First-principles data

Q: What does r2SCAN+SOC give for GaZn2Ti3 (P4/mmm) ((001)-plane biaxial strain: -0.75%)?
A: The computed bandgap energy is 0.0 eV.